When the reaction SnH2* → Sn* + H2(g) (elimination from an adsorbed fragment; the group's H leaves with one of its own H atoms) bridging neighbouring atoms of two dimers in one row (Ge and Ge) on otherwise unpassivated Ge(001)-(2×1) (2.56 nm² cell) is calculated with transition-state theory on RPBE//r²SCAN+rVV10 (remark: not checked against measurements; a state with two lone dangling bonds may have a lower, spin-polarized form; the surface rearranged as it relaxed), the log10 of the rate constant of crossing the barrier in s⁻¹ (300 °C) is 6.5, the log10 of the rate constant of crossing the barrier in s⁻¹ (400 °C) is 7.5 and the log10 of the rate constant of crossing the barrier in s⁻¹ (500 °C) is 8.2.